With revPBE, we obtain for a sheet of MnPbCl2I2 (biaxially strained in plane by +4.8%) an electron band mass of 2.30 m_0.

With PBEsol, we obtain for Ga3B3N5As [Cm] (ε = +2.4% along [100], all other strain components zero) (remark: doubtful: the gap is so narrow that the bands may be inverted) an electron band mass of 0.37 m_0.

With PBEsol, we obtain for TiSiO4 [Cmmm] an electron band mass of 0.82 m_0.

With vdW-DF-cx, we obtain for ordered WS1.25Se0.75 [P3m1] (under biaxial strain of -0.5% in the (0001) plane) an electron band mass of 0.50 m_0.

With PBE+D3(BJ), we obtain for TiSn3S4Se4 [P3m1] (remark: doubtful: the gap is so narrow that the bands may be inverted) an electron band mass of 0.77 m_0.

Calculations on ordered AlP0.5As0.5 [R3m] with PBE yield an electron band mass of 0.33 m_0.

Calculations on CsKTeCl6 [F-43m] (+1.5% biaxial strain in the (111) plane) with r2SCAN+D3(BJ) (remark: doubtful) yield an electron band mass of 0.71 m_0.

Calculations on ordered W0.5Mo0.5Se2 [P-6m2] (under biaxial strain of +1% in the (0001) plane) with rev-vdW-DF2 yield an electron band mass of 0.56 m_0.

With LDA, we obtain for HgCd5S6 [P3m1] ([0001]–[11-20] shear strain: +3.38%) an electron band mass of 0.07 m_0.

Calculations on ordered Ba0.5Sr0.5TiO3 [Amm2] with RPBE yield an electron band mass of 0.90 m_0.

With LDA, we obtain for a sheet of WMo3O12 (+1% biaxial strain in its plane) an electron band mass of 0.65 m_0.

With PBE+D3(BJ), we obtain for AlB6N7 [Fmm2] an electron band mass of 0.55 m_0.

Calculations on InAl3As3Sb [Ima2] with PBE+D3(BJ) yield an electron band mass of 0.09 m_0.

Calculations on Sc2YInO6 [R3] (+1% biaxial strain in the (0001) plane) with LDA yield an electron band mass of 0.52 m_0.

With PBEsol, we obtain for ScK3Cl6 [Fm-3m] (remark: doubtful) an electron band mass of 2.18 m_0.

Calculations on Ge2Sc2STe4 [Cm] with PW91 (remark: doubtful) yield an electron band mass of 0.60 m_0.

With LDA, we obtain for BiSbSTe2 [R3m] (under biaxial strain of -2% in the (0001) plane) (remark: doubtful: the gap is so narrow that the bands may be inverted) an electron band mass of 0.11 m_0.

With optB88-vdW, we obtain for CrLiNaO4 [Cmcm] an electron band mass of 5.14 m_0.

With PBEsol, we obtain for Al5GaP2Sb4 [Cm] (uniaxial strain ∥ [010]: +4.5%) (remark: doubtful: the gap is so narrow that the bands may be inverted) an electron band mass of 0.28 m_0.

With PBE, we obtain for PtSnS4 [P2/m] an electron band mass of 0.46 m_0.

With PBE, we obtain for ordered AlAs0.5Sb0.5 [P-4m2] an electron band mass of 0.11 m_0.

Calculations on NbBiLi2O6 [R3] (uniaxial strain ∥ [0001]: +1.5%) with GLLB-SC yield an electron band mass of 0.72 m_0.

Calculations on alpha-TiNBr [Pmmn] with r2SCAN+rVV10 (remark: doubtful) yield an electron band mass of 0.39 m_0.

With SCAN, we obtain for AlAuAsCl [R3m] an electron band mass of 0.26 m_0.

With SCAN, we obtain for Ca3S2Se [P-6m2] an electron band mass of 0.61 m_0.

With r2SCAN, we obtain for HfSe2O6 [P21/c] an electron band mass of 0.97 m_0.

With PBE, we obtain for CaGe2O5 [P-1] (+3% uniaxial strain along [010], other dimensions held) an electron band mass of 0.33 m_0.

Calculations on MoZrO5 [Pm] ((010) biaxial strain, ε∥ = +1%, ε⊥ = 0) with revPBE (remark: doubtful: the k-points may have missed a band edge, or a crossing of bands) yield an electron band mass of 0.79 m_0.

With TPSS, we obtain for SnTi2Sr3O9 [P4/mmm] an electron band mass of 0.64 m_0.

Calculations on Na3OCl [Pm-3m] (-1% biaxial strain in the (111) plane) with TASK yield an electron band mass of 0.46 m_0.

With PBEsol, we obtain for ordered Rb0.5Na0.5LiO [Pmn2_1] (uniaxial strain ∥ [001]: +2.4%) an electron band mass of 0.45 m_0.

Calculations on Al2InN3 [Cc] with PBEsol yield an electron band mass of 0.23 m_0.